{"formula": "bismuth titanium niobium oxide BiTiNbO6", "sg": "P1, triclinic", "xc": "r²SCAN+rVV10", "calculated band gap [eV]": 2.8}
{"formula": "La2Y2Rh3 intermetallic", "sg": "I2_13, cubic", "xc": "DFT (r2SCAN)", "calculated band gap [eV]": 0.0}
{"formula": "Mg2GeO4", "sg": "Fd-3m", "xc": "hybrid DFT (HSE06)", "calculated band gap [eV]": 5.2, "lab value": "Mg2GeO4 (spinel, Fd-3m): optical gap 5.1 eV (film, spectroscopic ellipsometry)"}
{"formula": "silver gold fluoride AgAuF4", "sg": "I4/mcm, tetragonal", "case": "start: HSE06", "xc": "GW (G0W0 from HSE06)", "calculated band gap [eV]": 5.5}
{"formula": "Hf2AlN MAX phase", "xc": "hybrid DFT (HSE06)", "calculated band gap [eV]": 0.0}
{"formula": "scandium oxide ScO2", "sg": "C2/m, monoclinic", "xc": "hybrid DFT (HSE06)", "calculated band gap [eV]": 5.3}
{"formula": "bismuth tantalum sulfide Bi2Ta3S6", "sg": "P6_3/mcm, hexagonal", "xc": "r²SCAN+rVV10", "calculated band gap [eV]": 0.0}
{"formula": "barium aluminum oxide Ba2Al6O11", "sg": "Pnnm, orthorhombic", "xc": "PBE0", "calculated band gap [eV]": 6.8}